Calculated properties

the gas-phase protolysis TiCl4 + PH3 → Ti(PH2)Cl3 + HCl was studied in ωB97X-D3(BJ), where its entropy change of the reaction at 298 K and 1 bar equals 19.9 J/(mol K) and its zero-point energy difference (products minus reactants) equals -5.1 kJ mol⁻¹. Within ωB97X-D3(BJ), the gas-phase protolysis Rh(CH2CHCHCH2)Cp + CH3CH2OH → Rh(CH2CHCHCH2)(CH3CH2O) + CpH is found to have an entropy change of the reaction at 298 K and 1 bar of 12.6 J/(mol K) and a zero-point energy difference (products minus reactants) of -3.9 kJ mol⁻¹. the gas-phase ligand exchange Ir(hfac)(CO)2 + SiH2Cl2 → IrCl(CO)2 + SiH2ClOC(CF3)(CHC(CF3)(O)) (hfac: hexafluoroacetylacetonate) was studied in ωB97X-D3(BJ), where its entropy change of the reaction at 298 K and 1 bar equals 34.9 J/(mol K) and its zero-point energy difference (products minus reactants) equals -1.5 kJ mol⁻¹. Within ωB97X-D3(BJ), the gas-phase reaction of Rh(C2H4)2(acac) with HBr to give RhH(C2H4)2(acac)Br (acac: acetylacetonate) is found to have an entropy change of the reaction at 298 K and 1 bar of -130.3 J/(mol K) and a zero-point energy difference (products minus reactants) of 9.7 kJ mol⁻¹. Within ωB97X-D3(BJ), gas-phase silyl group transfer between TaI5 and SiHCl3 producing Ta(SiCl3)I4 and HI (remark: an atom bridges the metal and another atom in the product) is found to have an entropy change of the reaction at 298 K and 1 bar of -19.8 J/(mol K) and a zero-point energy difference (products minus reactants) of -8.0 kJ mol⁻¹. Within ωB97X-D3(BJ), the vapor-phase conversion of AlH(CH3)2 to Al((CH3)3CNH)(CH3)2 by protonolysis with (CH3)3CNH2 (byproduct H2) is found to have an entropy change of the reaction at 298 K and 1 bar of -60.1 J/(mol K) and a zero-point energy difference (products minus reactants) of -14.5 kJ mol⁻¹. Within ωB97X-D3(BJ), the gas-phase ligand-exchange reaction NbH2Cl3 + AlH3 → NbH3Cl2 + AlH2Cl is found to have an entropy change of the reaction at 298 K and 1 bar of 6.1 J/(mol K) and a zero-point energy difference (products minus reactants) of 4.4 kJ mol⁻¹. Within ωB97X-D3(BJ), gas-phase silyl group transfer between BCl3 and Si2H6 producing BCl2SiH3 and SiH3Cl is found to have an entropy change of the reaction at 298 K and 1 bar of 19.3 J/(mol K).